Calculated properties

NbNi5 (space group Cmmm) / PBEsol / formation energy -0.21 eV atom⁻¹
HfAl2Si (space group Cmcm) / PBEsol / formation energy -0.37 eV atom⁻¹
ScRhZnAu (space group Pmmm) / rev-vdW-DF2 (remark: doubtful: it includes the strain energy of another functional's geometry) / formation energy -0.65 eV atom⁻¹
TiP2O6F2 (space group P-3) / rVV10 / formation energy -2.66 eV atom⁻¹